r2SCAN+rVV10 with HSE06 band edges gives Mo0.25W0.75S2 on MoTe2 an electron barrier from MoTe2 into Mo0.25W0.75S2 of -0.155 eV.
r2SCAN+rVV10 with HSE06 band edges gives PdS2/ZrSeS bilayer an electron barrier from ZrSeS into PdS2 of 0.807 eV.
r2SCAN+rVV10 with HSE06 band edges predicts that PdS2/GaSe bilayer has an electron barrier from GaSe into PdS2 of -0.635 eV.
r2SCAN+rVV10 with HSE06 band edges predicts that GaSe/PtSeTe bilayer has an electron barrier from PtSeTe into GaSe of 0.353 eV.
r2SCAN+rVV10 with HSE06 band edges gives SnS/GaTe bilayer an electron barrier from GaTe into SnS of 0.593 eV.
r2SCAN+rVV10 with HSE06 band edges predicts that Mo0.75W0.25S2/SiH bilayer has an electron barrier from SiH into Mo0.75W0.25S2 of -1.456 eV.
r2SCAN+rVV10 with HSE06 band edges predicts that WSeS/PtTe2 bilayer has an electron barrier from PtTe2 into WSeS of -0.009 eV.
r2SCAN+rVV10 with HSE06 band edges gives WTeS/MoTeSe bilayer an electron barrier from MoTeSe into WTeS of -0.179 eV.
r2SCAN+rVV10 with HSE06 band edges predicts that GaS/WSi2N4 bilayer has an electron barrier from WSi2N4 into GaS of -0.559 eV.
r2SCAN+rVV10 with HSE06 band edges predicts that arsenene/Sb2Te2Se bilayer has an electron barrier from Sb2Te2Se into arsenene of 0.903 eV.
r2SCAN+rVV10 with HSE06 band edges gives GeI2/MoS2 bilayer an electron barrier from MoS2 into GeI2 of 0.559 eV.
r2SCAN+rVV10 with HSE06 band edges predicts that PtSTe on PtTe2 has an electron barrier from PtTe2 into PtSTe of 0.077 eV.
r2SCAN+rVV10 with HSE06 band edges predicts that InSe/PdSe2 bilayer has an electron barrier from PdSe2 into InSe of -0.385 eV.
r2SCAN+rVV10 with HSE06 band edges predicts that GeH/antimonene bilayer has an electron barrier from antimonene into GeH of 0.240 eV.
r2SCAN+rVV10 with HSE06 band edges predicts that WSeTe/MoSeTe bilayer has an electron barrier from MoSeTe into WSeTe of 0.219 eV.
r2SCAN+rVV10 with HSE06 band edges gives TiNBr/GaTe bilayer (remark: unreliable, as it has next to no gap) an electron barrier from GaTe into TiNBr of -1.614 eV.
r2SCAN+rVV10 with HSE06 band edges predicts that WSi2N4 on SnSe2 (remark: unreliable, as it has next to no gap) has an electron barrier from SnSe2 into WSi2N4 of 2.067 eV.
r2SCAN+rVV10 with HSE06 band edges predicts that SnSe2/SnS bilayer (remark: unreliable, as it has next to no gap) has an electron barrier from SnS into SnSe2 of -1.491 eV.
r2SCAN+rVV10 with HSE06 band edges gives PdS2/MoTe2 bilayer an electron barrier from MoTe2 into PdS2 of -0.235 eV.
r2SCAN+rVV10 with HSE06 band edges predicts that PtSeTe/WTeSe bilayer has an electron barrier from WTeSe into PtSeTe of 0.160 eV.
r2SCAN+rVV10 with HSE06 band edges predicts that SiH/PdSe2 bilayer has an electron barrier from PdSe2 into SiH of 1.063 eV.
r2SCAN+rVV10 with HSE06 band edges gives HfSe3/CdI2 bilayer an electron barrier from CdI2 into HfSe3 of -1.089 eV.
r2SCAN+rVV10 with HSE06 band edges gives SnS/SnS2 bilayer (remark: unreliable, as it has next to no gap) an electron barrier from SnS2 into SnS of 1.686 eV.
r2SCAN+rVV10 with HSE06 band edges predicts that ZrSeS/MoTeS bilayer has an electron barrier from MoTeS into ZrSeS of -0.116 eV.
r2SCAN+rVV10 with HSE06 band edges predicts that GaS/Mo0.75W0.25Se2 bilayer has an electron barrier from Mo0.75W0.25Se2 into GaS of 0.236 eV.
r2SCAN+rVV10 with HSE06 band edges gives PdS2/InSe bilayer an electron barrier from InSe into PdS2 of 0.093 eV.
r2SCAN+rVV10 with HSE06 band edges gives MoSe2/phosphorene bilayer an electron barrier from phosphorene into MoSe2 of 0.002 eV.
r2SCAN+rVV10 with HSE06 band edges gives SnS/PbFI bilayer an electron barrier from PbFI into SnS of 1.262 eV.
r2SCAN+rVV10 with HSE06 band edges gives MoS2 on MoTe2 an electron barrier from MoTe2 into MoS2 of -0.390 eV.
r2SCAN+rVV10 with HSE06 band edges gives PtTeS/TiNBr bilayer an electron barrier from TiNBr into PtTeS of 0.079 eV.
r2SCAN+rVV10 with HSE06 band edges gives In2Se3-oct/MoO3 bilayer (remark: unreliable, as it has next to no gap) an electron barrier from MoO3 into In2Se3-oct of 1.006 eV.
r2SCAN+rVV10 with HSE06 band edges predicts that MoTeS/PtSSe bilayer has an electron barrier from PtSSe into MoTeS of -0.746 eV.